AlIn3O6 in R3
functional: PBE
density: 6.485 g/cm³
mean distance to the nearest neighbour: 2.017 Å
lattice constant a: 5.392 Å
lattice constant c: 14.26 Å
mean distance from the Al site to its 6 nearest neighbours: 1.969 Å

Au2Ag in P63/mmc
functional: PBEsol
density: 16.21 g/cm³
mean distance to the nearest neighbour: 2.705 Å
lattice constant a: 4.640 Å
lattice constant c: 5.514 Å
mean distance from the Ag site to its 11 nearest neighbours: 2.875 Å

hexagonal diamond Sn in P6_3/mmc
functional: PBEsol
remark: doubtful
density: 5.696 g/cm³
measured: Sn (white, I41/amd): density = 7298 kg/m³ (293 K)

MnFeSb in P4/nmm
functional: PBE
density: 7.959 g/cm³
mean distance to the nearest neighbour: 2.571 Å
lattice constant a: 4.011 Å
lattice constant c: 6.030 Å
mean distance from the Sb site to its 9 nearest neighbours: 2.725 Å